First-principles data

formula, symmetry, case, functional, remark, result
indium(III) phosphide (InP), F-43m, "primary In recoil, single 11.9 eV recoil event, 4 P nearest neighbours, 144-atom supercell at 0 K, initial velocity ~3° from [111] and 3° from the vector to one of those neighbours, aimed to miss the P atom 2.5 Å ahead by 0.1 Å", HSE06 on r2SCAN geometries, not checked against measurements, stored defect energy after relaxation 7.59 eV
InGaAs2, -, "primary As recoil, CuAu-type ordered zincblende, Ga_2In_2 first-neighbour shell, 144 atoms, T = 0 K, direction [1 -0.47 -0.69] at 56° to the closest bond, passing 1.2 Å from the In atom 4.8 Å ahead, one MD run with a 13.1 eV recoil", PBEsol on r2SCAN geometries, not checked against measurements, stored defect energy after relaxation 5.21 eV
antimony tritelluride (Sb2Te3), -, "primary Te recoil, tetradymite, 6 × Sb coordination, 140-atom box at 0 K, r2SCAN+rVV10 equilibrium lattice, recoil about 3° off [11-20] and 45° off a bond, impact parameter 0.2 Å to the Te atom 4.3 Å downstream, one 22.6 eV trajectory", RPBE on r2SCAN geometries, "not checked against measurements; may depend on the cell's size, as an interstitial ended nearer an image of its vacancy", stored defect energy after relaxation 3.85 eV
aluminium antimonide (AlSb), F-43m, "primary Sb recoil, E_PKA = 14.3 eV, one run, T = 0 K, 144 atoms, CN = 4 (Al), initial velocity along [1 0.08 0.09], 55° off the PKA→bonded neighbor vector, impact parameter b = 1.6 Å to Al 4.9 Å ahead", PBEsol on r2SCAN geometries, not checked against measurements, stored defect energy after relaxation 6.15 eV
gallium(III) nitride (GaN), P6_3mc, "primary Ga recoil, wurtzite, coordinated by 4 N, 192-atom supercell at 0 K, recoil direction about 3° from [11-20] and 33° from the direction to a bonded neighbor, impact parameter 0.2 Å with the Ga atom 3.2 Å ahead, single trajectory at a recoil energy of 74 eV", r²SCAN, not checked against measurements, stored defect energy after relaxation 8.15 eV
hafnium dioxide (HfO2), -, "primary Hf recoil, baddeleyite, monoclinic angle β = 99°, a < b < c, 7 O nearest neighbours, 192-atom box at 0 K, PKA kicked along [-0.6 -0.44 1], 25° off the direction to a bonded neighbour, path passing 0.9 Å from the O atom 2.0 Å in front, single trajectory with a 17.2 eV PKA", r²SCAN, not checked against measurements, stored defect energy after relaxation 2.85 eV
WSe2, -, "recoiling Se atom, 2H polytype, bonded to 3 W, 150-atom cell at 0 K, at r2SCAN+rVV10's lattice, kicked about 3° off [0001], 47° from pointing at a bonded neighbour, on a line that passes 0.2 Å from the Se atom 3.3 Å ahead, one trajectory after a recoil of 42.8 eV", PBEsol on r2SCAN geometries, "not checked against measurements; run without spin, though a magnetic state lies lower", stored defect energy after relaxation 7.94 eV
gallium(III) phosphide (GaP), F-43m, "primary Ga recoil, single 18.8 eV recoil event, 4 P nearest neighbours, 144-atom supercell at 0 K, initial velocity ~3° from [100] and 53° from the vector to one of those neighbours, aimed to miss the P atom 4.2 Å ahead by 1.8 Å", r²SCAN, not checked against measurements, stored defect energy after relaxation 6.95 eV
carborundum (SiC), P6_3mc, "primary C recoil, 4H, one of the symmetry-inequivalent sites, CN = 4 (Si), 192-atom box, 0 K, E_PKA = 22.6 eV, directed away from a NN ~3° off the bond line, 68° to the closest NN direction, 112° to c, impact parameter b = 1.6 Å for Si at 3.2 Å downrange, single run", HSE06 on r2SCAN geometries, not checked against measurements, stored defect energy after relaxation 11.86 eV
aluminum trifluoride (AlF3), -, "primary F recoil, α-AlF3, CN = 2 (Al), 176 atoms, 0 K, knock-on ~3° off a bond direction, heading into the bonded neighbour, 3° from the closest bond, θc = 124°, miss distance 0.1 Å to the Al atom 1.8 Å in front", r2SCAN molecular dynamics, not checked against measurements, stored energy E_stored of the relaxed displacement damage from a primary knock-on atom of 56.3 eV 5.54 eV; stored energy E_stored of the relaxed displacement damage from a primary knock-on atom of 61.6 eV 5.52 eV
indium gallium zinc oxide (InGaZnO4), -, "primary O recoil, layered, Ga/Zn-ordered structure, axes b < a < c, bonded to 3 In and 1 Zn, 182-atom cell at 0 K, kicked about 3° off [010], 43° from pointing at a bonded neighbour, on a line that passes 0.2 Å from the O atom 3.3 Å ahead, one trajectory after a recoil of 14.3 eV", HSE06 on r2SCAN geometries, not checked against measurements; may depend on the k-points and the cell's size, stored defect energy after relaxation 6.33 eV
aluminium nitride (AlN), P6_3mc, "primary Al recoil, wurtzite lattice, 4 N nearest neighbours, simulation cell of 192 atoms at 0 K, initial velocity at roughly 3° to [0001] and 3° to the direction towards a bonded neighbour, along a line passing 0.1 Å from the N atom 1.9 Å in front, a single 106 eV recoil event", PBEsol on r2SCAN geometries, not checked against measurements, stored defect energy after relaxation 17.26 eV
WS2, -, "recoiling S atom, 2H polytype, bonded to 3 W, 150-atom cell at 0 K, at r2SCAN+rVV10's lattice, kicked along [0.8 -1 0.2 -0.14], 60° from pointing at a bonded neighbour, on a line that passes 1.4 Å from the S atom 2.8 Å ahead, one trajectory after a recoil of 14.3 eV", RPBE on r2SCAN geometries, not checked against measurements, stored defect energy after relaxation 6.37 eV